DFT results

crystal & space group & case & method & remark & result \\
\hline
Cr3MnSe4 & P2/m & +3.6% uniaxial strain along [100], other dimensions held & r2SCAN & - & theoretical band gap 0.0 eV \\
NbTaSc$_2$O$_8$ & P2, monoclinic & +2.25% shear strain between [010] and [100] & r2SCAN & - & energy relative to the unstrained cell 1.355 meV/atom; shear stress 1.645 GPa \\
Pd3Cu3Sn2 & R3m & - & PET-OMat-S (machine-learned potential) & - & elastic constant C44 18.05 GPa; Poisson's ratio (Hill average) 0.433; longitudinal speed of sound in a polycrystal 3.896 km/s; transverse speed of sound in a polycrystal 1.338 km/s; elastic Debye temperature 181.5 K \\
WVCP & R3m, rhombohedral & - & PET-OMAD-S (machine-learned potential) & - & bulk modulus 228 GPa \\
1T-hafnium diselenide & P$\bar{3}$m1, trigonal & -0.5% biaxial strain in the (0001) plane & LDA & - & lowest optical phonon at the zone centre (negative if imaginary) 94.99 cm⁻¹ \\
GaAl2BN4 & P3m1 & - & PBE & without LO-TO splitting & highest zone-center phonon frequency 1079 cm-1 \\
PtPdCo & P3m1, trigonal & on the lattice of CoPdNi & PBE & - & mean distance to the nearest neighbour 2.515 Å; mean distance from the Pt site to its 12 nearest neighbours 2.635 Å \\
nickel monoboride & Cmcm, orthorhombic & -0.75% uniaxial strain along [001] & PET-MAD-S 1.6 (machine-learned potential) & - & lowest optical phonon at the zone centre (negative if imaginary) 189.7 cm⁻¹ \\